Calculated properties

r2SCAN meta-GGA run on diffusion of the pair of substitutional Si and a vacancy on Al sites along the coincidence interface of Al3Sc(111) with Ta-terminated WC-type TaN(0001), matched at 1:4 surface cells, rotated by 0°, TaN strained by -1.6% and -1.6% (remark: this method missed its lab check; an idealized interface) finished: segregation energy from the same defect in bulk Al3Sc (negative if bound) = -0.06 eV
r2SCAN meta-GGA run on diffusion of the pair of substitutional S and a vacancy on Al sites along the Σ11 (113)[1-10] symmetric tilt grain boundary in L12 Al3Sc (remark: not checked against measurements) finished: segregation energy from the same defect in bulk Al3Sc (negative if bound) = -0.91 eV
r2SCAN meta-GGA run on diffusion of the interstitial O along the coincidence interface of Al3Sc(111) with Ti(0001), matched at 1:4 surface cells, rotated by 0°, Ti strained by -1.6% and -1.6% (remark: this method missed its lab check; an idealized interface; the defect probably lies lower away from the interface) finished: segregation energy from the same defect in bulk Al3Sc (negative if bound) = -1.57 eV
r2SCAN meta-GGA run on diffusion of the interstitial O along the coincidence interface of Al3Sc(111) with N-terminated TiN(111), matched at 1:4 surface cells, rotated by 0°, TiN strained by -3.4% and -3.4% (remark: this method missed its lab check; an idealized interface) finished: segregation energy from the same defect in bulk Al3Sc (negative if bound) = -1.09 eV